Computed values

formula & case & theory & remark & result \\
\hline
tetragonal (P42/nmc) ZrO2 with Ba on 3.12% of the cation sites and compensating vacancies on 1.56% of the O sites & clamped to the polar phase's (111) plane at +1% biaxial strain, in its own lowest orientation, one quasi-random Zr31BaO63 cell & r²SCAN+rVV10 & the tetragonal cell is distorted, and is tetragonal only on average & mean Born dynamical charge of Ba 2.78 e; mean Born dynamical charge of Zr 5.39 e; mean Born dynamical charge of O -2.70 e \\
Ba-substituted m-phase HfO2 (P21/c) with a Ba cation fraction of 3.12% and a compensating O-vacancy fraction of 1.56% & polar-phase (111) in-plane lattice, ε∥ = +1%, this phase in its lowest-energy epitaxial orientation, single quasirandom Hf31BaO63 supercell & r²SCAN+rVV10 & - & mean Born dynamical charge of Ba 2.91 e; mean Born dynamical charge of Hf 5.15 e; mean Born dynamical charge of O -2.58 e \\
Ba-substituted m-phase Hf0.5Zr0.5O2 (P21/c) with a Ba cation fraction of 3.12% and a compensating O-vacancy fraction of 1.56% & polar-phase (001) in-plane lattice, ε∥ = +2%, this phase in its lowest-energy epitaxial orientation, single quasirandom Zr16Hf15BaO63 supercell & r²SCAN+rVV10 & - & mean Born dynamical charge of Ba 2.89 e; mean Born dynamical charge of Hf 5.18 e; mean Born dynamical charge of Zr 5.24 e; mean Born dynamical charge of O -2.61 e \\